| compound | space group | system | theory | result |
|---|---|---|---|---|
| TiZr2Al | I4/mmm | on the lattice of ScZr2Al | optB88-vdW | density of states within about 0.2 eV of the Fermi level 1.077 states/eV per atom; mean Fermi velocity 2.738 10⁵ m/s |
| HfV$_3$P$_2$ | I4mm, tetragonal | (110) plane strained biaxially by +1.5% | HSE06 hybrid DFT | density of states within about 0.2 eV of the Fermi level 0.489 states/eV per atom; energy relative to the unstrained cell 9.249 meV/atom; mean in-plane stress, positive in tension 6.937 GPa |
| Y2Ir3Cu | R-3m | - | HSE06 hybrid DFT | density of states within about 0.2 eV of the Fermi level 0.598 states/eV per atom |
| TiPt$_2$Se$_4$Te$_2$ | P$\bar{3}$m1, trigonal | +1% [11$\bar{2}$0] uniaxial strain | HSE06+D3(BJ) | calculated band gap 0.00 eV |
| Sc$_4$Pd$_3$PtBi$_4$ | P$\bar{4}$3m, cubic | - | r2SCAN meta-GGA | shear modulus (Hill average) 42.28 GPa; Young's modulus (Hill average) 111.0 GPa; elastic constant C11 145.3 GPa; elastic constant C12 75.30 GPa; elastic constant C44 47.96 GPa; Poisson's ratio (Hill average) 0.312 |
| La$_2$Zn$_2$GeIn | Amm2, orthorhombic | - | DFT (PBEsol) | lattice constant a 7.830 Å; lattice constant b 4.558 Å; lattice constant c 7.901 Å; density 7.019 g/cm³; mean distance to the nearest neighbour 2.841 Å; mean distance from In to its 3 nearest neighbours 2.633 Å |
| LaMgGa$_2$Al | I$\bar{4}$m2, tetragonal | - | DFT-LDA | density of states within about 0.2 eV of the Fermi level 0.473 states/eV per atom |
| BaNiGa$_2$ | R$\bar{3}$m, rhombohedral | - | r2SCAN meta-GGA | density of states within about 0.2 eV of the Fermi level 0.725 states/eV per atom; mean Fermi velocity 4.477 10⁵ m/s; Drude plasma energy (mean over directions) 4.759 eV; Drude plasma energy (in the basal plane) 5.452 eV; Drude plasma energy (along c) 2.914 eV; resistivity times mean free path, ρλ (mean over directions) 11.78 10⁻¹⁶ Ω m² |